Compound	Symmetry	Case	Theory	Result
Rh	Fm-3m	randomly placed Mo atoms on Rh sites, 2.9 per 100 lattice sites	PBEsol	typical Mo–Mo nearest-neighbor distance 4.16 Å; typical shortest Mo–Rh distance for each Mo atom 2.63 Å; typical Rh–Rh nearest-neighbor distance 2.66 Å
intermetallic CuAl2	I4/mcm, tetragonal	randomly distributed substitutional Mo on Al sites, concentration 4% on the aluminum sublattice, 2.9 per 100 sites overall	PBEsol	typical Mo–Mo nearest-neighbor distance 5.00 Å; typical shortest Mo–Cu distance for each Mo atom 2.70 Å; typical shortest Mo–Al distance for each Mo atom 2.56 Å; typical Cu–Cu nearest-neighbor distance 2.39 Å; typical shortest Cu–Al distance for each Cu atom 2.52 Å; typical Al–Al nearest-neighbor distance 2.70 Å